{"formula": "NH3 adsorbed on bare α-MoO3(010)", "case": "coverage 0.77 per nm², intact", "xc": "RPBE-D3//r²SCAN+rVV10", "electronic adsorption energy ΔE_ads, exothermic negative [eV]": -0.28}
{"formula": "SiO adsorbate on IrSi(011) with Si termination, indexed with axes b < a < c", "xc": "rev-vdW-DF2", "remark": "this method missed its lab check", "adsorbate binding energy (negative = attractive) [eV]": -3.22, "formation energy relative to H2O(g), SiH4(g) and H2(g) [eV]": -1.92}
{"formula": "C2H5 on the hydroxylated (0001) face of alpha-phase Al2O3 bearing 15.3 bridging OH nm⁻²", "case": "coverage 0.73 per nm², intact", "xc": "RPBE-D3//r²SCAN+rVV10", "remark": "not checked against measurements", "electronic adsorption energy ΔE_ads, exothermic negative [eV]": -0.34}
{"formula": "H2S adsorbed on β-Si3N4(0001) with 6.0 Cl and 6.0 NH per nm²", "case": "coverage 0.67 per nm², intact", "xc": "CCSD(T)-corrected RPA+rSE//r²SCAN+rVV10", "remark": "not checked against measurements", "electronic adsorption energy ΔE_ads, exothermic negative [eV]": -0.16}
{"formula": "TiCl4 adsorbed on zinc-blende ZnS(110), with one H2S for each top Zn, a third of them split into SH and H", "case": "coverage 0.82 per nm², intact", "xc": "HSE06-D3//r²SCAN+rVV10", "remark": "not checked against measurements", "electronic adsorption energy ΔE_ads, exothermic negative [eV]": -0.85}
{"formula": "AlCl3 on O-precovered Ir(111) (quarter monolayer, fcc hollows, 2×2 periodicity)", "case": "coverage 0.98 per nm², intact", "xc": "vdW-DF2", "remark": "not checked against measurements; counts from the monomer, though the vapour can be largely dimers", "electronic adsorption energy ΔE_ads, exothermic negative [eV]": -1.66}
{"formula": "SiH2(NHtBu)2 adsorbed on chlorinated monoclinic HfO2(-111), with 2.3 terminal Cl and 6.9 bridging Cl per nm²", "case": "coverage 0.76 per nm², intact", "xc": "rev-vdW-DF2//r²SCAN+rVV10", "remark": "not checked against measurements", "electronic adsorption energy ΔE_ads, exothermic negative [eV]": -0.62}
{"formula": "AlI3 adsorbed on Al/Rh-terminated RhAl(110) precovered with 2.8 Me-amd per nm²", "case": "1.77 nm² cell, Me-amd: N,N'-dimethylacetamidinate", "xc": "rev-vdW-DF2", "remark": "this method missed its lab check on clean surfaces; it may split as it lands", "adsorbate binding energy (negative = attractive) [eV]": -2.55}
{"formula": "HNEtMe adsorbed on Si(100)-(2×1), with one Cl on each dimer atom", "case": "coverage 0.85 per nm², intact", "xc": "RPBE-D3//r²SCAN+rVV10", "remark": "not checked against measurements", "electronic adsorption energy ΔE_ads, exothermic negative [eV]": -0.27}
{"formula": "atomic H adsorbed on fluorinated wurtzite ZnO(10-10), with 11.9 F per nm²", "case": "coverage 0.75 per nm²", "xc": "r²SCAN+rVV10", "remark": "not checked against measurements; a self-trapped state could be lower; the gap nearly closes, so it's sensitive to the cell and method; the surface is metastable, as it has a lower form; a bond of the surface opens", "electronic adsorption energy ΔE_ads, exothermic negative [eV]": -2.63, "adsorption energy with respect to 1/2 H2(g) [eV]": -0.29}
{"formula": "CH3NH2 adsorbed on Si-terminated ZrSi2(021) (axes c < a < b)", "xc": "optB88-vdW//rev-vdW-DF2", "remark": "the same calculation in rev-vdW-DF2 missed its lab check", "adsorbate binding energy (negative = attractive) [eV]": -1.10, "formation energy relative to CH4(g), NH3(g) and H2(g) [eV]": -0.07}
{"formula": "N2_ads on molybdenum (321)", "xc": "rev-vdW-DF2", "remark": "this method missed its lab check", "adsorbate binding energy (negative = attractive) [eV]": -1.91, "E_f (vs. NH3(g), H2(g)) [eV]": -0.22}